| Formula | System | Theory | N Bader charge (ground state) [e] | Final-state Bader charge of N, including the core-hole charge [e] |
|---|---|---|---|---|
| gaseous N-methylmethanimine (MeNCH2) | N atom (bonded to 2 C), single molecule in vacuum | r2SCAN on r2SCAN+rVV10 geometries | -1.22 | -1.08 |